DFT results

* AsI3, ultrathin sheet, +0.5% in-plane biaxial strain: HSE06@PBE EA 3.60 eV
* Al2TeSe, ultrathin sheet, constrained to the Ga2TeSe lattice: GGA-PBEsol (remark: doubtful) EA 3.74 eV
* BN, ultrathin sheet, +1.5% in-plane biaxial strain: HSEsol EA 0.94 eV
* Sb2Se3, ultrathin sheet, -1% in-plane biaxial strain: GGA-PBE EA 4.38 eV
* GaSbTe3, ultrathin sheet: HSE06@PBE EA 4.55 eV
* CaCl2, ultrathin sheet: HSE06@PBE EA 1.59 eV
* WSe2, ultrathin sheet: GGA-PBE EA 3.62 eV
* GaTe, ultrathin sheet: PBE+D3(BJ) EA 3.89 eV
* SnGeSb4Te8, ultrathin sheet: HSE03 EA 4.24 eV
* In2TeSe, ultrathin sheet, +3% in-plane biaxial strain: SCAN (remark: doubtful) EA 4.69 eV
* PtZrSSe3, ultrathin sheet, -1.5% in-plane biaxial strain: GGA-PBEsol (remark: doubtful) EA 4.76 eV
* V2MoO8, ultrathin sheet, uniaxially strained by +1% along a shortest lattice vector: r²SCAN (remark: doubtful) EA 7.17 eV
* SnGe3Se4, ultrathin sheet: PBE+SOC (remark: doubtful) EA 3.38 eV
* Bi2Se3, ultrathin sheet, +0.8% in-plane biaxial strain: GGA-PBEsol EA 4.59 eV
* CoIrCl6, sheet, +0.75% biaxial strain in its plane: HSE03 EA 5.12 eV
* CdF2, sheet, +0.8% uniaxial strain along a shortest lattice vector: r²SCAN EA 4.55 eV